First-principles data

[DD-PBE0 on HSE06 geometries] C (space group Fd-3m), S on C's site, charge -1, spin 1/2, about C2v symmetry, nucleus: C with 4 C at 1.54 to 1.55 Å, 4.57 Å from the atom with the most spin, mean of 2 alike (remark: probably depends on the cell's size): isotropic ¹³C hyperfine coupling a = 16.3 MHz, axial ¹³C hyperfine coupling b (A∥ = a + 2b) = -0.12 MHz, net spin on the atom (in its Voronoi cell) = 0.004 electrons
[DD-PBE0 on HSE06 geometries] 4H-carborundum, O–Sc defect pair (Oᵢ–Sc_Si), 4H polytype, charge 0, spin 1/2, on the quasi-cubic site of Si, about Cs symmetry, nucleus: C with 3 Si at 1.82 to 1.84 Å and 1 Sc at 2.11 Å, 3.18 Å from the atom with the most spin: isotropic ¹³C hyperfine coupling a = 4.70 MHz, axial ¹³C hyperfine coupling b (A∥ = a + 2b) = 3.76 MHz, net spin on the atom (in its Voronoi cell) = 0.032 electrons